DFT results

Compound  Space group  Method  Shear modulus [GPa]  Young modulus [GPa]
BePdSe2  P42/mmc  r²SCAN  26  71
Ba3ThTl2Pb6  P-3m1  r2SCAN+rVV10  18  47
ZnNiAl4O8  F-43m  r2SCAN+U  82  219
Pb2MoO4  P-421c  r2SCAN+U  22  57
In3Se4  R-3m  r2SCAN+rVV10  20  51
Sn2Ge  Pnna  r²SCAN  27  68
La2Zr2O5S2  I4/mmm  r²SCAN  53  139
Cu2Ga3AsSe2S2  I-4m2  r²SCAN  37  96
GaO  Imm2  r²SCAN  44  110
2H-TaTe2  P63/mmc  r2SCAN+rVV10  22  55
BaMg2Si2O7  Pnma  r²SCAN  31  79
BaBiFeTiO6  Pmc21  r2SCAN+U  54  137
Ba2ZnNpO6  Fm-3m  r2SCAN+U  53  140
LiAg3  Pm-3m  r²SCAN  19  52
Sc2Tc3Ni  P63/mmc  r²SCAN  59  160
TlOs2O2Br4  Cmmm  r2SCAN+rVV10  28  71